Compound & Symmetry & Theory & Remark & Result \\
\hline
melilite-type Ba2ZnGe2OS6 & - & r2SCAN & - & ω_max 700 cm⁻¹; maximum ωLO(Γ) 700 cm⁻¹; average phonon frequency 217 cm⁻¹; Debye temp. (from avg. phonon frequency) 416 K; maximum phonon gap 197 cm⁻¹; zero-point energy 40.4 meV atom⁻¹ \\
Sn(SO3)2 & P21/c & r2SCAN & - & ω_max 1048 cm⁻¹; maximum ωLO(Γ) 1048 cm⁻¹; average phonon frequency 439 cm⁻¹; Debye temp. (from avg. phonon frequency) 843 K; maximum phonon gap 142 cm⁻¹; zero-point energy 81.7 meV atom⁻¹ \\
Ag2CdSiTe3S & Cm & r2SCAN+rVV10 & - & ω_max 480 cm⁻¹; maximum ωLO(Γ) 480 cm⁻¹; average phonon frequency 143 cm⁻¹; Debye temp. (from avg. phonon frequency) 275 K; maximum phonon gap 106 cm⁻¹; zero-point energy 26.6 meV atom⁻¹ \\
Au1 Mg1 O2 & Cmmm, #65 & r2SCAN & may be too low, without LO-TO splitting & ω_max 693 cm⁻¹ \\